Compound  Symmetry  System  Functional  Remark  Result
diamond cubic Si  Fd-3m  Sb on Si's site next to a vacancy of Si, charge -2, spin 1/2, about D3d symmetry, nucleus: Si with 4 Si at 2.36 to 2.39 Å, 2.39 Å from the atom with the most spin, mean of 6 alike  PBEsol on HSE06 geometries  probably depends on the cell's size; sensitive to the k-mesh  atomic spin population (Voronoi partitioning) 0.018 electrons
slab model of the tetragonal Hf0.5Zr0.5O2 (112) surface (P42/nmc, free-standing, 4 cation layers)  -  indexed with a = 3.6 Å, b = 3.6 Å, c = 5.2 Å, alternating Hf/Zr layers, no adsorbates  r2SCAN+rVV10  not checked against measurements; the film left that phase as it relaxed, and what it became depends on the search  excess stress per surface in the direction of the 5.06 Å cell edge (positive values tensile) -6.64 N/m; half the slab's total excess 2D stress perpendicular to the 5.06 Å lattice vector (tensile positive) 8.09 N/m; absolute excess shear stress per surface along the 5.06 Å lattice vector 0.04 N/m